Calculated properties

Compound & Case & Theory & Remark & Activation energy of the vacancy hop relative to Ti's own (barrier difference less binding) [eV] \\
\hline
Pd atom occupying an Ti site in amorphous Ti$_{42}$C$_{17}$N$_{41}$ & mean over sites & DFT-r2SCAN & not checked against measurements; a learned potential made the glass; some hops end in hardly any well; some hops differ from the host atom's; only 1 site gave a value; sites were chosen for an easy hop of the host's atom & -0.59 \\
P atom occupying an Ti site in amorphous Ti$_{42}$Si$_8$N$_{50}$ & mean over sites & DFT-r2SCAN & not checked against measurements; a learned potential made the glass; some hops differ from the host atom's; other atoms move most in some hops; sites were chosen for an easy hop of the host's atom & -0.56 \\